Computed values

We ran DD-r2SCAN on a Bi substitutional on Zr in m-zirconia (spin state with total moment 0 μB for defect charge +1 and 1 μB for defect charge 0) (remark: one charge is never the lowest (negative U); the host also self-traps holes; such values missed their lab check) and found that its emission width at 0 K (hole capture at charge 0) is 0.58 eV. We ran DD-r2SCAN on C on O's site in MgO (space group Fm-3m) (net spin 1 μB at charge +5 and 0 μB at charge +4) (remark: it has rearranged away from the named sites; one charge is never the lowest (negative U); an unsure charge correction; such values missed their lab check) and found that its emission width at 0 K (electron capture at charge +5) is 0.89 eV. We ran HSE06 on a complex of a B substitutional on Al and a N vacancy in w-aluminum nitride (N↑ − N↓ equivalent to 1 μB at q = -2 and 0 μB at q = -3, higher-lying local minimum at q = -2) (remark: it has rearranged away from the named sites; one charge is never the lowest (negative U); the same atoms are lower as another defect; such values missed their lab check) and found that its emission width at 0 K (hole capture at charge -3) is 0.51 eV. When a complex of an Y substitutional on Al and an O vacancy in alpha-alumina (N↑ − N↓ equivalent to 0 μB at q = +2 and 1 μB at q = +1, higher-lying local minimum at q = +2) is calculated with DD-r2SCAN (remark: such values missed their lab check), the emission width at 0 K (electron capture at charge +2) is 0.74 eV and the emission width at 0 K (hole capture at charge +1) is 0.76 eV. We ran DD-r2SCAN on Ru on Sn's site in rutile SnO2 (space group P42/mnm) (net spin 3 μB at charge +1 and 2 μB at charge 0) (remark: such values missed their lab check) and found that its emission width at 0 K (electron capture at charge +1) is 0.48 eV and its emission width at 0 K (hole capture at charge 0) is 0.47 eV. We ran DD-r2SCAN on Al on Si's site next to N on Si's site in diamond cubic Si (space group Fd-3m) (net spin 0 μB at charge 0 and 1 μB at charge -1) (remark: such values missed their lab check) and found that its emission width at 0 K (hole capture at charge -1) is 0.10 eV. When a N substitutional on O in HZO (space group #7) (2Hf+1Zr-coordinated O site (mean 2.11 Å), net spin polarization 1 μB in the +2 charge state and 0 μB in the +1 charge state, +2 state taken in its metastable configuration) is calculated with HISS (remark: such values missed their lab check), the emission width at 0 K (electron capture at charge +2) is 0.59 eV. We ran DD-r2SCAN on Fe on Y's site in cubic Y2O3 (space group Ia-3) (on the Y site with 6 O neighbours at a mean 2.28 Å, net spin 5 μB at charge 0 and 4 μB at charge -1) (remark: the host also self-traps holes; such values missed their lab check) and found that its emission width at 0 K (hole capture at charge -1) is 0.62 eV. When Re on Ti's site in tetragonal SrTiO3 (space group I4/mcm) (net spin 0 μB at charge +3 and 1 μB at charge +2) is calculated with HSE06 (remark: depends on the cell's size; may include a distortion of the host itself; such values missed their lab check), the emission width at 0 K (hole capture at charge +2) is 0.56 eV. We ran HISS on a Fe interstitial in monoclinic hafnium oxide (spin state with total moment 3 μB for defect charge +3 and 4 μB for defect charge +2) (remark: a lower electronic state was found; such values missed their lab check) and found that its emission width at 0 K (electron capture at charge +3) is 0.70 eV. When a complex of a Cd substitutional on Ga and a Zn substitutional on Ga in wurtzite gallium nitride (N↑ − N↓ equivalent to 1 μB at q = -1 and 0 μB at q = -2, higher-lying local minimum at q = -2) is calculated with HSE06 (remark: the pair isn't bound at some charges; such values missed their lab check), the emission width at 0 K (electron capture at charge -1) is 0.38 eV and the emission width at 0 K (hole capture at charge -2) is 0.33 eV. When an Al-vacancy complex in cubic diamond (carbon) (spin state with total moment 1 μB for defect charge -2 and 0 μB for defect charge -3) is calculated with HSE06 (remark: an unsure charge correction; such values missed their lab check), the emission width at 0 K (electron capture at charge -2) is 0.17 eV and the emission width at 0 K (hole capture at charge -3) is 0.17 eV. We ran HSE06 on an O interstitial in β-gallium oxide (space group #12) (N↑ − N↓ equivalent to 0 μB at q = 0 and 1 μB at q = -1, higher-lying local minimum at q = 0) (remark: one charge is never the lowest (negative U); one vibration describes it poorly; the host also self-traps holes; such values missed their lab check) and found that its emission width at 0 K (hole capture at charge -1) is 0.47 eV. When a Cr substitutional on Si in zincblende silicon carbide (spin state with total moment 1 μB for defect charge +1 and 2 μB for defect charge 0) is calculated with DD-r2SCAN (remark: such values missed their lab check), the emission width at 0 K (electron capture at charge +1) is 0.42 eV. We ran DD-r2SCAN on a complex of a S substitutional on As and a H interstitial in ZB gallium arsenide (N↑ − N↓ equivalent to 0 μB at q = +2 and 1 μB at q = +1, higher-lying local minimum at q = +2) (remark: one charge is never the lowest (negative U); the pair isn't bound at some charges; such values missed their lab check) and found that its emission width at 0 K (electron capture at charge +2) is 0.17 eV. When an O vacancy in quartz-type germanium dioxide (N↑ − N↓ equivalent to 1 μB at q = +1 and 0 μB at q = 0, higher-lying local minimum at q = +1) is calculated with DD-r2SCAN (remark: one charge is never the lowest (negative U); such values missed their lab check), the emission width at 0 K (electron capture at charge +1) is 0.62 eV and the emission width at 0 K (hole capture at charge 0) is 0.49 eV.